Task: estimate the DFT-r2SCAN result for the Σ21 (111) twist grain boundary in fcc Cu (remark: this method missed its lab check).
Answer: grain boundary energy 0.409 J/m² and excess volume per area 0.12 Å

Task: estimate the DFT-PBEsol result for the asymmetric 61.9° grain boundary (1 -5 5)/(-7 -1 1) (Σ17) in L12 Al3Lu (remark: not checked against measurements; may depend on the cell's size).
Answer: grain boundary energy 0.74 J/m²

Task: estimate the RPBE result for the Σ9 (114)[1-10] STGB in fcc Rh (remark: the same calculation in r2SCAN missed its lab check).
Answer: grain boundary energy 1.109 J/m²

Task: estimate the DFT-PBEsol result for the Σ31 (651)[-111] symmetric tilt grain boundary in bcc Mo (remark: the same calculation in r2SCAN missed its lab check).
Answer: grain boundary energy 1.765 J/m²

Task: estimate the DFT-r2SCAN result for the Σ59 (3 3 10)[1-10] symmetric tilt grain boundary in bcc Nb (remark: this method missed its lab check).
Answer: grain boundary energy 1.23 J/m² and excess volume per area 0.11 Å

Q: What does DFT-r2SCAN give for the (0 1 -1)/(-5 8 -3) asymmetric tilt grain boundary with a 38.2° misorientation about [111] in fcc Ir (remark: not checked against measurements)?
A: The grain boundary energy is 1.81 J/m².

Q: What does DFT-r2SCAN give for the (10-11)[1-210] symmetric tilt grain boundary in hcp Ru (remark: this method missed its lab check)?
A: The grain boundary energy is 0.590 J/m² and the excess volume per area is 0.06 Å.

Task: estimate the RPBE result for the Σ = 11 (113) symmetrical tilt boundary about [1-10] in f.c.c. aluminum (remark: the same calculation in r2SCAN missed its lab check; sensitive to the k-points).
Answer: grain boundary energy 0.169 J/m²

Q: What does DFT-PBEsol give for the Σ31 (7-32)[11-2] symmetric tilt grain boundary in CsCl-type NiAl (remark: not checked against measurements; a lower structure may exist)?
A: The grain boundary energy is 1.167 J/m².

Q: What does DFT-PBEsol give for the Σ41 (443)[1-10] symmetric tilt grain boundary in diamond-cubic Si (remark: not checked against measurements)?
A: The grain boundary energy is 0.408 J/m².

Q: What does RPA give for the Σ11 (113)[1-10] symmetric tilt grain boundary in diamond-cubic C (remark: not checked against measurements; a coarse k-mesh)?
A: The grain boundary energy is 2.530 J/m².

Q: What does DFT-r2SCAN give for the Σ17 (334)[1-10] symmetric tilt grain boundary in bcc Ta (remark: this method missed its lab check; may include another fault beside the boundary; a lower structure may exist)?
A: The grain boundary energy is 1.397 J/m² and the excess volume per area is 0.09 Å.

Q: What does DFT-HSE06 give for the Σ17 (410)/[001] symmetric tilt GB in B1-MgO (remark: not checked against measurements)?
A: The grain boundary energy is 1.618 J/m².

Q: What does RPBE give for the asymmetric 48.9° grain boundary (1 -4 0)/(-10 -2 7) (Σ51) in CsCl-type RhAl (remark: not checked against measurements)?
A: The grain boundary energy is 1.55 J/m².

Task: estimate the DFT-PBEsol result for the Σ29 (423)[11-2] symmetric tilt grain boundary in CsCl-type IrAl (remark: not checked against measurements).
Answer: grain boundary energy 1.499 J/m²

Q: What does DFT-PBEsol give for the (201) twin plane in monoclinic HfO2 (remark: not checked against measurements)?
A: The grain boundary energy is 1.522 J/m².

Q: What does DFT-r2SCAN give for the Σ43 (556)[1-10] symmetric tilt grain boundary in bcc W (remark: this method missed its lab check)?
A: The grain boundary energy is 2.675 J/m² and the excess volume per area is 0.30 Å.

Q: What does DFT-r2SCAN give for the Σ5 (210)[001] symmetric tilt grain boundary in diamond-cubic Ge (remark: not checked against measurements)?
A: The grain boundary energy is 0.364 J/m² and the excess volume per area is 0.04 Å.

Q: What does DFT-PBEsol give for [1-210] symmetric tilt grain boundary with (10-15) boundary plane in hcp Os (remark: the same calculation in r2SCAN missed its lab check)?
A: The grain boundary energy is 2.365 J/m².

Q: What does RPBE give for the Σ29(423)[11-2] STGB in a bicrystal of fcc Ag (remark: the same calculation in r2SCAN missed its lab check)?
A: The grain boundary energy is 0.420 J/m².

Q: What does DFT-r2SCAN give for the Σ5 (001) twist grain boundary in fcc Au (remark: this method missed its lab check)?
A: The grain boundary energy is 0.309 J/m² and the excess volume per area is 0.32 Å.

Task: estimate the RPBE result for the Σ59 (7-13)[11-2] symmetric tilt grain boundary in CsCl-type RuAl (remark: not checked against measurements; may depend on the cell's size).
Answer: grain boundary energy 1.557 J/m²